DFT results

Formula; Symmetry; Theory; Result
monoclinic SnPtSeS₂; #12; rVV10; bulk modulus 31 GPa
monoclinic AlMo₅; #10; r2SCAN+D3(BJ)-ATM; density of states within about 0.4 eV of the Fermi level 0.808 states/eV per atom